formula & system & theory & remark & final-state energy relative to the isolated neutral dangling bond and gas-phase HF [eV] \\
\hline
interfacial Ge dangling bond (Si₂Ge back-bonds) at SiO$_2$ on unstrained Si$_{0.75}$Ge$_{0.25}$(001) & 0.9 Å into the Si0.75Ge0.25 from interface 1, total charge 0, reaction: Ge• + HF → Ge-F + H & LC-ωPBE & one path at one site in one model; the released atom ends up bonded, not free; the products have a lower arrangement; not checked against measurements & 0.53 \\
threefold-coordinated C adatom atop a second-layer C, bonded to three Si and carrying a dangling bond, near the SiO$_2$/4H-SiC interface on the polar faces & 0.5 Å into the amorphous SiO2 from interface 1, the Si face, (0001), of 4H-SiC against SiO2, total charge 0, reaction: C• + HF → C-F + H & r²SCAN & one path at one site in one model; the released atom ends up bonded, not free; an end point may not be fully relaxed; not checked against measurements & -0.71 \\
SiO$_2$ layer on Si$_{0.5}$Ge$_{0.5}$(001) strained to match silicon in-plane & Si dangling bond (backed by two Si and one Ge, a centre of the Pb family) near the interface, 0.9 Å into the Si0.5Ge0.5 from interface 1, total charge 0, reaction: Si• + HF → Si-F + H & HISS & one path at one site in one model; the released atom ends up bonded, not free; an end point may not be fully relaxed; the path dips below its end; not checked against measurements & -0.15 \\